{"formula": "Mo3Hf4C3N4", "sg": "I4mm, no. 107", "xc": "DFT (PBE)", "cell volume per atom [Å³ per atom]": 11.4}
{"formula": "Ni2NCl", "sg": "P-4m2, no. 115", "xc": "DFT (PBEsol)", "elastic constant C13 [GPa]": 99.48, "elastic constant C33 [GPa]": 257.7, "elastic constant C44 [GPa]": 12.64, "Poisson's ratio (Voigt–Reuss–Hill average)": 0.386, "longitudinal acoustic velocity (polycrystalline average) [km/s]": 5.093, "polycrystalline transverse sound velocity [km/s]": 2.197}
{"formula": "Sn2SSe3", "sg": "P-3m1, no. 164", "case": "(0001) plane strained biaxially by -1%", "xc": "PBE+D3(BJ)", "cell volume per atom [Å³ per atom]": 24.5}
{"formula": "tungsten antimonide (WSb)", "sg": "P63/mmc, no. 194", "case": "with the lattice vectors of CrSb", "xc": "DFT (PBE)", "DOS near EF (about ±0.2 eV) [states/eV per atom]": 1.144}
{"formula": "Au-Ni-In compound AuNi3In2", "sg": "P-6m2, no. 187", "xc": "RPBE", "cell volume per atom [Å³ per atom]": 17.7}
{"formula": "Cs5Cl3Br2", "sg": "Immm", "xc": "DFT (PBEsol)", "CBM effective mass [m0]": 0.39}
{"formula": "strontium hafnium titanium oxide (Sr2HfTiO6)", "sg": "Pmm2, no. 25", "case": "uniaxial strain ε = +1.5% along [100]", "xc": "DFT (PBEsol)", "remark": "doubtful", "orientationally averaged effective hole mass (harmonic average) [m0]": 1.317}
{"formula": "CoSbS", "sg": "P213, no. 198", "xc": "DFT (PBEsol)", "remark": "without LO-TO splitting", "highest optical phonon frequency at Γ [cm⁻¹]": 350}